trigonal Mg$_{3}$As$_{2}$ was studied in HSE06 with spin-orbit coupling, where its E$_{g}$,dir − E$_{g}$ (HSE06+SOC) equals 0.24 eV and its HSE06 band gap reduction due to spin-orbit coupling equals 0.03 eV.

Within HSE06 with spin-orbit coupling, HfTaN$_{3}$ (R3c) is found to have an E$_{g}$,dir − E$_{g}$ (HSE06+SOC) of 0.00 eV and a HSE06 band gap reduction due to spin-orbit coupling of 0.04 eV.

Within HSE06 with spin-orbit coupling, MgHgCd$_{2}$Se$_{4}$ (I$\bar{4}$2m) is found to have an E$_{g}$,dir − E$_{g}$ (HSE06+SOC) of 0.00 eV and a HSE06 band gap reduction due to spin-orbit coupling of 0.13 eV.

Within HSE06 with spin-orbit coupling, 2H-AuAlO$_{2}$ is found to have an E$_{g}$,dir − E$_{g}$ (HSE06+SOC) of 0.58 eV and a HSE06 band gap reduction due to spin-orbit coupling of 0.07 eV.

Within HSE06 with spin-orbit coupling, Cu$_{2}$MgTe$_{2}$ (P$\bar{3}$m1) is found to have an E$_{g}$,dir − E$_{g}$ (HSE06+SOC) of 0.90 eV and a HSE06 band gap reduction due to spin-orbit coupling of 0.27 eV.

Pb$_{2}$O$_{3}$ (R$\bar{3}$) was studied in HSE06 with spin-orbit coupling, where its E$_{g}$,dir − E$_{g}$ (HSE06+SOC) equals 0.43 eV and its HSE06 band gap reduction due to spin-orbit coupling equals 0.07 eV.

Within HSE06 with spin-orbit coupling, Al$_{2}$CO (I$\bar{4}$2d) is found to have an E$_{g}$,dir − E$_{g}$ (HSE06+SOC) of 0.44 eV and a HSE06 band gap reduction due to spin-orbit coupling of 0.00 eV.

Within HSE06 with spin-orbit coupling, SrSnTe$_{2}$ (R$\bar{3}$m) is found to have an E$_{g}$,dir − E$_{g}$ (HSE06+SOC) of 0.00 eV and a HSE06 band gap reduction due to spin-orbit coupling of 0.18 eV.